Simulation summary

We ran PET-MAD-S 1.6 (machine-learned potential) on ScZrSiGeAs2 (#25) and found that its mean atomic volume is 18.7 Å3/atom. When KAuTe2 (#127) is calculated with SCAN, the mean atomic volume is 33.4 Å3/atom.